First-principles data

At the HSE06//r²SCAN+rVV10 level, Si(111), with one Cl on each top Si atom (remark: a thin slab's edges, which may be those of its other face) shows a valence band maximum relative to vacuum of -6.25 eV.